DFT results

crystal	symmetry	case	functional	remark	surface formation energy [J/m^2]	experimental value
tetragonal hafnium dioxide(100) surface	-	12.4-Å-thick slab	SevenNet-l3i5+D3(BJ) (machine-learned potential)	-	1.67	-
YGa2	P6/mmm	(11-20) surface, 8.5 Å film	DFT (PBE)	-	1.21	-
RuCo(001) surface	P2/m	19.1-Å-thick slab	DFT (PBE)	-	2.29	-
TiNiGeSi(100) surface	Pmn2_1	5.8-Å-thick slab	RPBE	doubtful: it includes the strain energy of another functional's geometry	0.98	-
MgHf2N3I(110) surface	P4/mmm	11.2-Å-thick slab	MACE-MPA-0 (machine-learned potential)	-	0.54	-
Ba3Sc2O6	I4/mmm	(101) surface, 12.1 Å film	r2SCAN+rVV10	-	0.95	-
cubic potassium tetrahydridoborate(110) surface	F-43m	9.5-Å-thick slab	DFT-LDA	-	0.35	-
ZnTiMoO6(010) surface	Cm	3.7-Å-thick slab	DFT (PBE)	doubtful: it includes the strain energy of another functional's geometry	0.39	-
SiCO4(010) surface	Cc	11.7-Å-thick slab	PBE+D3	doubtful: it includes the strain energy of another functional's geometry	0.57	-
B11 TiAg(110) surface	P4/nmm	6.1-Å-thick slab	DFT-LDA	-	1.98	-
In2GaAsSb2	P3m1	(11-20) surface, 4.5 Å film	DFT-LDA	doubtful: it includes the strain energy of another functional's geometry	0.49	-
L12 Fe3Ni(111) surface	Pm-3m	4.0-Å-thick slab	DFT (PBEsol)	-	2.48	-
ordered RuGe0.5Si0.5(001) surface	P2_1	4.8-Å-thick slab	rSCAN	doubtful: it includes the strain energy of another functional's geometry	2.16	-
AlBAs2	R3m	(11-20) surface, 16.4 Å film	DFT-LDA	-	0.66	-
MnCoP(010) surface	Pnma	3.4-Å-thick slab	PET-OMat-S (machine-learned potential)	-	2.05	-
Zn6TeS2Se3	C2	(100) surface, 17.9 Å film	RPBE	doubtful: it includes the strain energy of another functional's geometry	0.33	-
tetragonal lanthanum carbide(110) surface	I4/mmm	8.3-Å-thick slab	PET-MAD-S 1.6 (machine-learned potential)	-	0.61	-
Pb4TeSSe2(100) surface	I4/mmm	6.2-Å-thick slab	r2SCAN+rVV10	doubtful: it includes the strain energy of another functional's geometry	0.28	-
KYAl8(010) surface	C2/m	4.3-Å-thick slab	DFT-LDA	-	0.98	-
AgCrS2 (silver chromium disulfide)	R3m	(11-20) facet, 6.9-Å-thick slab	SevenNet-0 (machine-learned potential)	-	0.45	-
Mg2SnSiN4	I-4	(100) surface, 7.1 Å film	PET-OMat-S (machine-learned potential)	-	2.65	-
NbWCN	P3m1	(11-20) surface, 7.3 Å film	PET-OMat-S (machine-learned potential)	-	3.01	-
TiCo2Al(110) surface	P4/mmm	6.2-Å-thick slab	vdW-DF-cx	doubtful: it includes the strain energy of another functional's geometry	2.36	-
CsO (caesium peroxide)	Immm	(010) facet, 9.5-Å-thick slab	CHGNet 0.3.0 (machine-learned potential)	-	0.06	-
Sn2Ge3SeTe4(010) surface	Cm	4.2-Å-thick slab	r2SCAN meta-GGA	doubtful: it includes the strain energy of another functional's geometry	0.16	-
L21 TiCo2Sn(110) surface	-	6.4-Å-thick slab	DFT (PBEsol)	-	1.83	-
ScNbGa2(110) surface	P4/mmm	10.2-Å-thick slab	DFT (PBE)	doubtful: it includes the strain energy of another functional's geometry	1.13	-
A-type Y2O3	P-3m1	(11-20) surface, 5.5 Å film	DFT (PBEsol)	doubtful: it includes the strain energy of another functional's geometry	1.63	Y2O3 (cubic, Ia-3): mean surface energy 1.66 J/m² (surface enthalpy)
ZrLiSiAs(100) surface	P4/nmm	7.3-Å-thick slab	DFT-LDA	doubtful: it includes the strain energy of another functional's geometry	1.91	-
GaAl5	C2/m	(100) surface, 12.1 Å film	DFT (PBEsol)	-	1.05	-
w-BN	P63mc	(11-20) surface, 7.6 Å film	DFT (PBEsol)	-	2.56	-
CuPt-ordered InGaAs2	R3m	(11-20) surface, 8.3 Å film	PBEsol+D3	doubtful: it includes the strain energy of another functional's geometry	0.74	-